Rb2ZrBr5I in I4mm, tetragonal by DD-RSH-CAM -> theoretical direct gap E_g,dir 4.887 eV
Ca2La4Sn2CN in I4/mmm by PET-MAD-S 1.6 (machine-learned potential) (remark: doubtful: the cell and its end members may not have kept one structure) -> formation energy referenced to the P4/mmm phases of CaLa2SnN and CaLa2SnC -5.167 meV per atom
Fr3At2IBr3Cl3 in Cm, monoclinic by AM05 -> theoretical E_g 1.9 eV
BaSr2Ga3 in P-1 by DFT (LDA) (remark: doubtful: it includes the strain energy of another functional's geometry) -> E_f -0.4 eV/atom
scandium dioxide (ScO2) in P-1, triclinic, uniaxial [001] strain of +2% by DFT-PBEsol -> lowest Γ-point phonon frequency excluding acoustic modes (imaginary reported as negative) 74.03 cm^-1
HfFe5 in F-43m, cubic by DFT-HSE06 -> net magnetic moment μ 2.0 μB per atom
W3TaRh2 in Fmm2, orthorhombic by DFT (LDA) (remark: doubtful: it includes the strain energy of another functional's geometry) -> E_f 0.1 eV/atom
ordered LaTe0.5S0.5 in R-3m, rhombohedral by r²SCAN+rVV10+SOC -> DOS within ~0.2 eV of E_F 0.347 states/eV per atom, average electron speed at the Fermi level 3.779 10⁵ m/s